Calculated properties

non-crystalline In-Ga oxide of metal composition In:Ga = 3:1, In atom (neighbours O at 2.05, 2.10, 2.11, 2.11 and 2.22 Å; nearest metal In at 3.16 Å; 4.99 Å from the defect) at an O vacancy (charge +1; the missing O was bonded to 2 In and 2 Ga; nearest metals Ga at 1.8 Å, Ga at 2.2 Å, In at 2.5 Å, In at 2.6 Å and In at 3.6 Å) / r2SCAN (remark: a learned potential made the glass; it may ionize in a larger cell; this form is never the stable one in HSE06) / s-orbital spin population in the atom's PAW sphere 0.007 electrons / p-orbital spin population in the atom's PAW sphere 0.002 electrons / d contribution to the atomic spin moment inside the PAW sphere 0.001 electrons
hydroxylated wurtzite ZnO(0001), with 5.6 bridging OH per nm², surface Zn atom (bonded to 4 O; 1.3 Å below the adsorbate-free surface's top heavy atom; one of 3 alike) beside the adsorbed product of the step O-ZnEt* + O3 → O-Zn(CH2CH2-OOOH)* (earlier: ZnEt2 binds at O-H and loses Et as C2H6), coverage 0.92 per nm² / PBEsol ΔSCF on r2SCAN+rVV10 geometries (remark: its lab check passed, but had no case like this; the slab has an unscreened polarization field; the slab's own field lowers the top's lines by roughly 0.2 eV against the substrate's; its calibration, in a metal, may not carry over; the product may have lower forms) / binding energy E_b of the zinc 2p3/2 level with respect to the vacuum level of the surface without adsorbates (calibrated to one measured line) 1024.34 eV
CH2OH adsorbed on Ir(211) / optB88-vdW//rev-vdW-DF2 (remark: the same calculation in rev-vdW-DF2 missed its lab check; some starts fell apart, so it may be short-lived) / formation energy relative to CH4(g), H2O(g) and H2(g) 0.24 eV
La-substituted wurtzite AlN (16.7% cation-site substitution), (0001) film, 0% biaxial strain, one Al40La8N48 SQS, single-domain / PBEsol (remark: not checked against measurements) / stiffness tensor element c11 268 GPa / stiffness tensor element c12 129 GPa / stiffness tensor element c13 104 GPa / stiffness tensor element c33 284 GPa / stiffness tensor element c44 73 GPa
clean (110) surface of tungsten, reaction MoOF4 → MoF4* + O* at a full inhibitor layer of bis(dimethylamino)dimethylsilane (bound by SiMe2(NMe2)2 → SiC4H12N* + C2H6N*; 1.3 per nm²), 1.48 nm² supercell, gas pressure 10 Pa / transition-state theory on r2SCAN+rVV10 (remark: not checked against measurements; from a constrained structure, not a true saddle; the top may be a constrained point on the way into the layer; with estimated vibrations) / log10(r_net / s⁻¹) per site at 250 °C, competing reactions neglected 4.2 / log10(r_net / s⁻¹) per site at 400 °C, competing reactions neglected 4.2 / log10(r_net / s⁻¹) per site at 550 °C, competing reactions neglected 4.1
free-standing 1T-SnS2 monolayer with Na at the Sn site / dielectric-dependent range-separated hybrid r2SCAN (remark: the same atoms are lower as another defect; such values missed their lab check) / charge-state transition level (0/1−) referenced to the VBM 2.13 eV / charge-state transition level (0/1−) under the CBM 1.46 eV / ε(0/-1) − E_vac -5.90 eV
amorphous InGaZnO4, one H2 molecule / r2SCAN on r2SCAN+rVV10 geometries (remark: not checked against measurements; a learned potential made the glass; for the intact gas, which may also react with the glass; in some cells the energy may include a settling of the glass, or a lower path may be missing, or the gas reacts beyond the saddle) / median migration energy E_m of 5 model cells (deepest site to the peak of the lowest-barrier path across the glass) 1.57 eV
gas-phase dissociative electron attachment e⁻ + WO(NMe2) → W(NMe2)⁻ + O / r2SCAN-D4//ωB97X-D3(BJ) (remark: not checked against measurements) / thermochemical onset at 0 K 7.28 eV